{"compound": "B2 CuSc", "method": "PET-OMAD-S (machine-learned potential)", "Voigt–Reuss–Hill shear modulus [GPa]": 40.73, "polycrystalline Young's modulus (Hill) [GPa]": 106.2, "second-order elastic constant C11 [GPa]": 126.0, "second-order elastic constant C12 [GPa]": 72.51, "second-order elastic constant C44 [GPa]": 53.98, "Poisson's ratio νH in the Hill approximation": 0.304}